Computed values

PtPdIn (space group C2/m), +3.6% shear strain between [010] and [001] by HISS → computed band gap 0.00 eV
MoNbSi2C4 (space group P3m1), at 4 GPa by r²SCAN → computed band gap 0.00 eV
SrNa2SiO4 (space group I-42m) by HSE → computed band gap 5.58 eV
HfAg2 (space group P4/nmm), at 2.5 GPa by r2SCAN+SOC → computed band gap 0.00 eV
Nb3SeTe8 (space group C2/m), shear strain of +2.25% between the [100] and [010] directions by HSE06+D3(BJ) → computed band gap 0.00 eV
ordered AlP0.5Sb0.5 (space group R3m), uniaxially strained by +0.75% along [0001] by GGA-PBEsol → computed band gap 0.29 eV
Zr2Y (space group R-3m) by GGA-PBEsol → computed band gap 0.00 eV
InMg3Pt2 (space group Pn-3m) by HSE → computed band gap 0.00 eV